DFT (r2SCAN) predicts that Mg2SnGeP4 (I-4) (at 300 K) has a median MFP of heat-carrying phonons of 210 nm, a median group velocity v$_{g}$ of the heat carriers of 2.9 km s⁻¹ and a median phonon lifetime (heat-carrying modes) of 68 ps.